Simulation summary

At the MEAM (force field) level, CoFeNi6 [Fm-3m] shows a GH of 86.60 GPa, a Hill Young's modulus EH of 225.3 GPa, a C11 of 260.4 GPa, a C12 of 152.8 GPa and a C44 of 119.2 GPa.